Rh(MeCp)(chd) adsorbed on Rh(111) precovered with 7.6 O per nm² (1.57 nm² cell, chd: 1,3-cyclohexadiene) was studied in rev-vdW-DF2 (remark: includes a transfer of charge that depends on the cell, and is probably overstated; the layer has a lower arrangement that the search missed; the search may have missed a lower arrangement of the layer), where its longest Rh–C bond in the adsorbed species equals 2.25 angstrom and its longest C–C bond in the adsorbed species equals 1.54 angstrom.